Calculated properties

With r2SCAN+rVV10, we obtain for (benzene)(1,3-cyclohexadiene)ruthenium adsorbed on a full inhibitor layer of aniline (bound by aniline → C6H6N* + ½ H2; 1.9 per nm²), less one molecule per cell, on clean ruthenium (0001) surface (1.57 nm² supercell) a shortest distance from the molecule's C to the surface's Ru of 2.12 Å, a shortest distance from the molecule's Ru to the surface's Ru of 2.26 Å, a height of the precursor's Ru above the undisturbed layer's top heavy atom of -0.3 Å and a net Bader charge of the adsorbed molecule of -0.67 e.